DFT results

Crystal; Symmetry; System; Theory; Remark; Result
4H-silicon carbide; -; ruthenium interstitial, 4H polytype, charge +1, spin 1/2, about Cs symmetry, nucleus: Si with 4 C at 1.78 to 2.01 Å and 1 Ru at 2.17 Å, 2.17 Å from the atom with the most spin, mean of 2 alike; r2SCAN on HSE06 geometries; -; atomic spin population (Voronoi partitioning) 0.038 electrons
hexagonal La2O3; P-3m1; Al on La's site next to a vacancy of O, charge +1, spin 1/2, on the O site with 6 La at a mean 2.73 Å, about Cs symmetry, nucleus: La with 7 O at 2.35 to 2.77 Å, 3.82 Å from the atom with the most spin, mean of 2 alike; DFT-HSE06; -; atomic spin population (Voronoi partitioning) 0.001 electrons
rutile tin dioxide; P4_2/mnm, no. 136; palladium-on-tin substitution, charge -1, spin 1/2, about C2h symmetry, nucleus: Sn with 6 O at 2.00 to 2.08 Å, 3.19 Å from the atom with the most spin, mean of 2 alike; PBEsol on HSE06 geometries; -; atomic spin population (Voronoi partitioning) 0.003 electrons
diamond-cubic Ge; Fd-3m; Mn on Ge's site, at the measured lattice, charge -1, spin 2, about Cs symmetry, nucleus: Ge with 3 Ge at 2.43 to 2.44 Å and 1 Mn at 2.46 Å, 2.46 Å from the atom with the most spin; PBEsol on HSE06 geometries; -; atomic spin population (Voronoi partitioning) 0.014 electrons
ordered Hf0.5Zr0.5O2; Pc, no. 7; native oxygen interstitial complexed with a silicon-on-hafnium substitution, polar orthorhombic phase, Hf and Zr in alternate (001) planes, charge -1, spin 1/2, about C1 symmetry, nucleus: Zr with 8 O at 2.10 to 2.39 Å, 2.14 Å from the atom with the most spin; DFT-HSE06; this charge is never the stable one; "atomic spin population (Voronoi partitioning) -0.014 electrons; local s-channel spin population (PAW-sphere projection) -0.003 electrons; site-projected net spin of p character (PAW sphere) -0.001 electrons; d-projected spin magnetization within the atom's PAW sphere -0.010 electrons"
cubic Y2O3; Ia-3; F on O's site next to F on O's site, charge +1, spin 1/2, about C1 symmetry, nucleus: F with 4 Y at 2.28 to 2.49 Å, part of the defect, 2.32 Å from the atom with the most spin; PBEsol on HSE06 geometries; this charge is never the stable one; atomic spin population (Voronoi partitioning) 0.085 electrons
zincblende Si0.5Ge0.5; F-43m, no. 216; manganese-on-silicon substitution, an ordered alloy, charge -2, spin 5/2, about Td symmetry, nucleus: Mn with 4 Ge at 2.46 Å, part of the defect and with the most spin; r2SCAN on HSE06 geometries; a mean over unlike nuclei or directions; atomic spin population (Voronoi partitioning) 4.469 electrons
cubic gallium arsenide; -; missing arsenic atom complexed with gallium on the arsenic site, charge 0, spin 1/2, about C1 symmetry, nucleus: Ga with 1 Ga at 2.41 Å and 3 As at 2.45 to 2.50 Å, 2.41 Å from the atom with the most spin; DFT-HSE06; -; "atomic spin population (Voronoi partitioning) 0.021 electrons; local s-channel spin population (PAW-sphere projection) 0.003 electrons; site-projected net spin of p character (PAW sphere) 0.007 electrons; d-projected spin magnetization within the atom's PAW sphere 0.005 electrons"
h-boron nitride; P6_3/mmc, no. 194; silicon-on-boron substitution complexed with a carbon-on-boron substitution, at the measured lattice, charge +1, spin 1/2, about C1 symmetry, nucleus: Si with 3 N at 1.68 to 1.74 Å, part of the defect and with the most spin; DD-PBE0 on HSE06 geometries; -; atomic spin population (Voronoi partitioning) 0.573 electrons
hafnium oxide; Pca2_1, no. 29; hydrogen interstitial complexed with a nitrogen-on-oxygen substitution, charge -1, spin 1/2, on the O site with 3 Hf at a mean 2.10 Å, about C1 symmetry, nucleus: Hf with 7 O at 2.07 to 2.39 Å, 3.21 Å from the atom with the most spin; PBEsol on HSE06 geometries; "this charge is never the stable one; the electron may be partly the host's own"; atomic spin population (Voronoi partitioning) 0.194 electrons
w-aluminum nitride; -; sulfur-on-nitrogen substitution complexed with an oxygen-on-nitrogen substitution, charge +1, spin 1/2, about C1 symmetry, nucleus: Al with 2 N at 1.86 to 1.87 Å, 1 O at 1.97 Å and 1 S at 2.28 Å, with the most spin; PBEsol on HSE06 geometries; this charge is never the stable one; atomic spin population (Voronoi partitioning) 0.273 electrons
diamond cubic silicon; Fd-3m, no. 227; substitutional selenium complexed with substitutional antimony, charge 0, spin 1/2, about C3v symmetry, nucleus: Si with 4 Si at 2.35 to 2.36 Å, 3.86 Å from the atom with the most spin, mean of 3 alike; r2SCAN on HSE06 geometries; probably depends on the cell's size; atomic spin population (Voronoi partitioning) 0.011 electrons
carbon; Fd-3m, no. 227; substitutional magnesium complexed with substitutional beryllium, charge -1, spin 1/2, about Cs symmetry, nucleus: C with 3 C at 1.49 to 1.51 Å and 1 Mg at 1.94 Å, 2.83 Å from the atom with the most spin, mean of 2 alike; r2SCAN on HSE06 geometries; -; atomic spin population (Voronoi partitioning) 0.104 electrons
anatase titanium dioxide; -; yttrium-on-titanium substitution complexed with a fluorine-on-oxygen substitution, charge +1, spin 1/2, about C2v symmetry, nucleus: O with 3 Ti at 1.92 to 1.99 Å, 2.69 Å from the atom with the most spin, mean of 4 alike; r2SCAN on HSE06 geometries; a lower, rearranged state exists; atomic spin population (Voronoi partitioning) 0.046 electrons
monoclinic ZrO2; P21/c; Cl on O's site next to N on O's site, charge -1, spin 1/2, on the O site with 4 Zr at a mean 2.21 Å and the O site with 3 Zr at a mean 2.09 Å, about C1 symmetry, nucleus: Zr with 6 O at 2.10 to 2.28 Å and 1 Cl at 2.42 Å, with the most spin; r2SCAN on HSE06 geometries; -; atomic spin population (Voronoi partitioning) 0.349 electrons
beta-silicon nitride; P6_3/m, no. 176; iridium interstitial, charge -2, spin 1/2, about C3h symmetry, nucleus: Si with 4 N at 1.73 to 1.75 Å, 3.09 Å from the atom with the most spin, mean of 6 alike; DD-PBE0 on HSE06 geometries; this charge is never the stable one; atomic spin population (Voronoi partitioning) 0.001 electrons
zinc-blende GaP; F-43m; Ga on P's site, charge 0, spin 1, about C3v symmetry, nucleus: Ga with 4 P at 2.36 to 2.37 Å, 5.96 Å from the atom with the most spin, mean of 6 alike; PBEsol on HSE06 geometries; the ground state is unsure; atomic spin population (Voronoi partitioning) 0.018 electrons
alpha-quartz silica; -; iridium-on-silicon substitution, charge -2, spin 1/2, about C1 symmetry, nucleus: O with 1 Si at 1.58 Å and 1 Ir at 2.03 Å, 2.03 Å from the atom with the most spin; r2SCAN on HSE06 geometries; -; atomic spin population (Voronoi partitioning) 0.029 electrons
magnesium oxide; Fm-3m, no. 225; scandium-on-magnesium substitution complexed with a fluorine-on-oxygen substitution, charge 0, spin 1, about Cs symmetry, nucleus: F with 3 Mg at 1.95 to 1.98 Å and 1 Sc at 2.34 Å, part of the defect, 2.34 Å from the atom with the most spin; DFT-HSE06; the ground state is unsure; "atomic spin population (Voronoi partitioning) 0.165 electrons; local s-channel spin population (PAW-sphere projection) 0.013 electrons; site-projected net spin of p character (PAW sphere) 0.039 electrons"
HfSiO4; I41/amd; N on O's site next to N on O's site, charge -1, spin 1/2, about C1 symmetry, nucleus: Hf with 7 O at 2.11 to 2.29 Å and 1 N at 2.14 Å, 2.14 Å from the atom with the most spin; DD-PBE0 on HSE06 geometries; this charge is never the stable one; atomic spin population (Voronoi partitioning) 0.001 electrons
quartz-type germanium dioxide; -; missing oxygen atom complexed with a hafnium-on-germanium substitution, charge +1, spin 1/2, about C1 symmetry, nucleus: Hf with 5 O at 1.88 to 2.40 Å, part of the defect, 4.49 Å from the atom with the most spin; PBEsol on HSE06 geometries; this charge is never the stable one; atomic spin population (Voronoi partitioning) 0.000 electrons